Simulation summary

Crystal  Symmetry  Theory  Remark  Al2Cu–In2Cu mixing energy (I4/mcm endmembers as reference) [meV atom⁻¹]
AlInCu  Ima2  DFT (LDA)  doubtful: it includes the strain energy of another functional's geometry  61.53
orthorhombic ordered Al1.5In0.5Cu  Fmm2  r2SCAN+D3(BJ)  doubtful: it includes the strain energy of another functional's geometry  64.26